{"compound": "monoclinic zirconia", "space_group": "P21/c, monoclinic", "system": "Sr-for-Zr substitution adjacent to a Cl-for-O substitution (Sr(Zr)–Cl(O)), charge -2, spin 1/2, on the O site with 3 Zr at a mean 2.09 Å, about C1 symmetry, nucleus: Zr with 7 O at 2.06 to 2.30 Å, 3.09 Å from the atom with the most spin", "method": "DD-PBE0 on HSE06 geometries", "remark": "not checked against measurements", "quadrupolar coupling constant of ⁹¹Zr [MHz]": 14.7}